Calculations on a neutral Ta-on-Nb antisite (Ta_Nb) (next to 4 Mo and 4 Nb) in TaNb2Mo3 [Pmma, No. 51] (relative to the pure elements, supercell of 24 atoms) with r²SCAN+SOC (remark: doubtful: it includes the strain energy of another functional's geometry) yield an E_form of -0.05 eV. With GGA-PBEsol, we obtain for the (101) facet of Hf4IrAs [P4/mcc, No. 124] (4.2 Å slab) a work function φ of 3.92 eV. Calculations on neutral interstitial Cu (Cu_i) in CuAsSe2 [Pnma, No. 62] (relative to the pure elements, supercell of 32 atoms) with rVV10 yield an E_form of 0.81 eV. Calculations on a neutral Cu vacancy in CuIrGeS4 [Imma] (28-atom cell, from the pure elements) with mBEEF (remark: doubtful: it includes the strain energy of another functional's geometry) yield an E_form of 0.97 eV. With PET-OMat-S (machine-learned potential), we obtain for Fe3Ni2Cu [C2] a formation energy from the elements of 0.05 eV per atom. With GGA-PBEsol, we obtain for Ag2Al5 [I4/mmm, No. 139] a mean density of states in a window of roughly ±0.4 eV centred on E_F of 0.363 states/eV per atom. With BEEF-vdW, we obtain for Ru incorporated on the Ir sublattice (Ru_Ir) in BaIrNiSi2 [I-4m2, No. 119] (site fraction 1/5) a mean density of states in a window of roughly ±0.4 eV centred on E_F of 0.504 states/eV per atom. With optB88-vdW, we obtain for InAl5As5Sb [Pm, No. 6] a calculated largest energy gap near the Fermi level of 0.770 eV and a calculated E_gap (HOMO-LUMO) of 0.770 eV. Calculations on a 2D sheet of ZrTi2Sn2Se10 [C2/m, No. 12] (number of layers: 1) with DFT-LDA (remark: doubtful: the gap is so narrow that the bands may be crossed or inverted) yield a calculated minimum direct band gap of 0.286 eV. With HISS, we obtain for the (110) facet of RuRh2Co [P4/mmm, No. 123] (3.7 Å slab) (remark: doubtful: the run may have ended in a false, metastable or unconverged electronic or spin state) a net magnetic moment μ of 1.39 μB/atom. Calculations on Se substituting for Te in Ag3GaTe4 [I-42m] (1 in 16) with HSE yield a mean density of states in a window of roughly ±0.4 eV centred on E_F of 0.529 states/eV per atom. With PET-OMat-S (machine-learned potential), we obtain for Sn incorporated on the Al sublattice (Sn_Al) (site 1 of 2) in D022 NbAl3 (site fraction 1/27) a ΔE_sub of 1.32 eV.